gas-phase reaction InH2Me → InHMe + H; a collision-limit estimate on r²SCAN-D4//PBE0-D3(BJ) (remark: not checked against measurements); upper limit of log10 k∞ (k∞ in s⁻¹) at 200 °C -15.0; upper limit of log10 k∞ (k∞ in s⁻¹) at 300 °C -9.5; upper limit of log10 k∞ (k∞ in s⁻¹) at 400 °C -5.6
gas-phase reaction Ta(NtBu)Me3 → Ta(NtBu)Me2 + Me; a collision-limit estimate on PBE0-D3(BJ) (remark: not checked against measurements); upper limit of log10 k∞ (k∞ in s⁻¹) at 200 °C -18.1; upper limit of log10 k∞ (k∞ in s⁻¹) at 300 °C -11.7; upper limit of log10 k∞ (k∞ in s⁻¹) at 400 °C -7.2
the gas-phase reaction GaCl(NMe2)2 → GaCl(NMe2) + NMe2; a collision-limit estimate on ωB97M(2)//PBE0-D3(BJ) (remark: not checked against measurements); upper limit of log10 k∞ (k∞ in s⁻¹) at 200 °C -14.6; upper limit of log10 k∞ (k∞ in s⁻¹) at 300 °C -8.6; upper limit of log10 k∞ (k∞ in s⁻¹) at 400 °C -4.4
gas-phase reaction Ta(iBu)F4 → TaF4 + iBu; a collision-limit estimate on PBE0-D3(BJ) (remark: not checked against measurements); upper limit of log10 k∞ (k∞ in s⁻¹) at 200 °C -10.3; upper limit of log10 k∞ (k∞ in s⁻¹) at 300 °C -5.0; upper limit of log10 k∞ (k∞ in s⁻¹) at 400 °C -1.3
the gas-phase reaction La(triaz)3 → La(triaz)2 + triaz, triaz: 1,3-diisopropyltriazenido; a collision-limit estimate on PBE0-D3(BJ) (remark: not checked against measurements; the functionals disagree widely); upper limit of log10 k∞ (k∞ in s⁻¹) at 200 °C -25.1; upper limit of log10 k∞ (k∞ in s⁻¹) at 300 °C -16.9; upper limit of log10 k∞ (k∞ in s⁻¹) at 400 °C -11.2
the gas-phase reaction CoCp(C2H4)2 → CoCp(C2H4) + C2H4; a collision-limit estimate on ωB97M(2)//PBE0-D3(BJ) (remark: not checked against measurements; far from the other functionals); upper limit of log10 k∞ (k∞ in s⁻¹) at 200 °C -6.7; upper limit of log10 k∞ (k∞ in s⁻¹) at 300 °C -2.2; upper limit of log10 k∞ (k∞ in s⁻¹) at 400 °C 0.9
the gas-phase reaction Si(NMe2)2(OH)2 → Si(NMe2)(OH)2 + NMe2; a collision-limit estimate on ωB97M(2)//PBE0-D3(BJ) (remark: not checked against measurements); upper limit of log10 k∞ (k∞ in s⁻¹) at 200 °C -26.9; upper limit of log10 k∞ (k∞ in s⁻¹) at 300 °C -18.7; upper limit of log10 k∞ (k∞ in s⁻¹) at 400 °C -12.9
gas-phase reaction SnH3(OiPr) → SnH3 + OiPr; a collision-limit estimate on ωB97M(2)//PBE0-D3(BJ) (remark: not checked against measurements); upper limit of log10 k∞ (k∞ in s⁻¹) at 200 °C -18.6; upper limit of log10 k∞ (k∞ in s⁻¹) at 300 °C -12.1; upper limit of log10 k∞ (k∞ in s⁻¹) at 400 °C -7.6
gas-phase reaction Cu(hfac)(SMe2) → Cu(hfac) + Me2S, hfac: hexafluoroacetylacetonato; a collision-limit estimate on ωB97M-V//PBE0-D3(BJ) (remark: not checked against measurements); upper limit of log10 k∞ (k∞ in s⁻¹) at 200 °C 2.6; upper limit of log10 k∞ (k∞ in s⁻¹) at 300 °C 5.3; upper limit of log10 k∞ (k∞ in s⁻¹) at 400 °C 7.2
gas-phase reaction CuCl(py) → CuCl + pyridine, py: pyridine; a collision-limit estimate on ωB97M(2)//PBE0-D3(BJ) (remark: not checked against measurements); upper limit of log10 k∞ (k∞ in s⁻¹) at 200 °C -5.2; upper limit of log10 k∞ (k∞ in s⁻¹) at 300 °C -1.2; upper limit of log10 k∞ (k∞ in s⁻¹) at 400 °C 1.6
the gas-phase reaction TiCl3(NHMe) → TiCl3 + NHMe; a collision-limit estimate on CCSD(T)//PBE0-D3(BJ) (remark: not checked against measurements); upper limit of log10 k∞ (k∞ in s⁻¹) at 200 °C -17.6; upper limit of log10 k∞ (k∞ in s⁻¹) at 300 °C -11.2; upper limit of log10 k∞ (k∞ in s⁻¹) at 400 °C -6.8
gas-phase reaction PtF2 → PtF + F; a collision-limit estimate on PBE0-D3(BJ) (remark: not checked against measurements; spin-orbit coupling is treated only roughly); upper limit of log10 k∞ (k∞ in s⁻¹) at 200 °C -29.9; upper limit of log10 k∞ (k∞ in s⁻¹) at 300 °C -21.7; upper limit of log10 k∞ (k∞ in s⁻¹) at 400 °C -16.0
the gas-phase reaction P(NHtBu)3 → P(NHtBu)2 + NHtBu; a collision-limit estimate on ωB97M-V//PBE0-D3(BJ) (remark: not checked against measurements); upper limit of log10 k∞ (k∞ in s⁻¹) at 200 °C -13.5; upper limit of log10 k∞ (k∞ in s⁻¹) at 300 °C -7.3; upper limit of log10 k∞ (k∞ in s⁻¹) at 400 °C -3.0
gas-phase reaction MnCl2 → MnCl + Cl; a collision-limit estimate on ωB97M(2)//PBE0-D3(BJ) (remark: not checked against measurements); upper limit of log10 k∞ (k∞ in s⁻¹) at 200 °C -31.3; upper limit of log10 k∞ (k∞ in s⁻¹) at 300 °C -22.9; upper limit of log10 k∞ (k∞ in s⁻¹) at 400 °C -17.0
the gas-phase reaction Ag(OMe) → Ag + OMe; a collision-limit estimate on r²SCAN-D4//PBE0-D3(BJ) (remark: not checked against measurements); upper limit of log10 k∞ (k∞ in s⁻¹) at 200 °C -2.1; upper limit of log10 k∞ (k∞ in s⁻¹) at 300 °C 1.0; upper limit of log10 k∞ (k∞ in s⁻¹) at 400 °C 3.2
the gas-phase reaction BiMe2Et → BiMe2 + Et; a collision-limit estimate on ωB97M(2)//PBE0-D3(BJ) (remark: not checked against measurements); upper limit of log10 k∞ (k∞ in s⁻¹) at 200 °C -3.5; upper limit of log10 k∞ (k∞ in s⁻¹) at 300 °C 0.4; upper limit of log10 k∞ (k∞ in s⁻¹) at 400 °C 3.2
gas-phase reaction SnH3(NMe2) → SnH3 + NMe2; a collision-limit estimate on PBE0-D3(BJ) (remark: not checked against measurements); upper limit of log10 k∞ (k∞ in s⁻¹) at 200 °C -7.5; upper limit of log10 k∞ (k∞ in s⁻¹) at 300 °C -3.0; upper limit of log10 k∞ (k∞ in s⁻¹) at 400 °C 0.1
gas-phase reaction CrO2Cl2 → CrO2Cl + Cl; a collision-limit estimate on PBE0-D3(BJ) (remark: not checked against measurements); upper limit of log10 k∞ (k∞ in s⁻¹) at 200 °C -13.8; upper limit of log10 k∞ (k∞ in s⁻¹) at 300 °C -8.4; upper limit of log10 k∞ (k∞ in s⁻¹) at 400 °C -4.6
the gas-phase reaction GeCl3(OtBu) → GeCl2(OtBu) + Cl; a collision-limit estimate on ωB97M(2)//PBE0-D3(BJ) (remark: not checked against measurements); upper limit of log10 k∞ (k∞ in s⁻¹) at 200 °C -24.8; upper limit of log10 k∞ (k∞ in s⁻¹) at 300 °C -17.4; upper limit of log10 k∞ (k∞ in s⁻¹) at 400 °C -12.3
gas-phase reaction SnH2(AsH3) → SnH2 + AsH3; a collision-limit estimate on PBE0-D3(BJ) (remark: not checked against measurements); upper limit of log10 k∞ (k∞ in s⁻¹) at 200 °C 9.4; upper limit of log10 k∞ (k∞ in s⁻¹) at 300 °C 10.5; upper limit of log10 k∞ (k∞ in s⁻¹) at 400 °C 11.3
the gas-phase reaction Ir(MeCp)(cod) → Ir(MeCp) + cod, cod: 1,5-cyclooctadiene; a collision-limit estimate on r²SCAN-D4//PBE0-D3(BJ) (remark: not checked against measurements); upper limit of log10 k∞ (k∞ in s⁻¹) at 200 °C -32.7; upper limit of log10 k∞ (k∞ in s⁻¹) at 300 °C -23.2; upper limit of log10 k∞ (k∞ in s⁻¹) at 400 °C -16.6
gas-phase reaction SiH2(PH3) → SiH2 + PH3; a collision-limit estimate on PBE0-D3(BJ) (remark: not checked against measurements); upper limit of log10 k∞ (k∞ in s⁻¹) at 200 °C 3.2; upper limit of log10 k∞ (k∞ in s⁻¹) at 300 °C 5.6; upper limit of log10 k∞ (k∞ in s⁻¹) at 400 °C 7.2
gas-phase reaction TeCl(NHtBu) → TeCl + NHtBu; a collision-limit estimate on r²SCAN-D4//PBE0-D3(BJ) (remark: not checked against measurements; spin-orbit coupling is treated only roughly); upper limit of log10 k∞ (k∞ in s⁻¹) at 200 °C -4.2; upper limit of log10 k∞ (k∞ in s⁻¹) at 300 °C -0.2; upper limit of log10 k∞ (k∞ in s⁻¹) at 400 °C 2.6
gas-phase reaction HfCpCl3 → HfCl3 + Cp; a collision-limit estimate on ωB97M(2)//PBE0-D3(BJ) (remark: not checked against measurements); upper limit of log10 k∞ (k∞ in s⁻¹) at 200 °C -28.9; upper limit of log10 k∞ (k∞ in s⁻¹) at 300 °C -20.3; upper limit of log10 k∞ (k∞ in s⁻¹) at 400 °C -14.3